palladium impurity at the CSL Σ3 (112)[1-10] symmetric tilt boundary in face-centred cubic copper, substituting on the most compressed Cu site, one solute atom per 0.63 nm² by r2SCAN meta-GGA (remark: this method missed its lab check) → solute binding energy relative to a substitutional site in bulk Cu, negative if bound 0.19 eV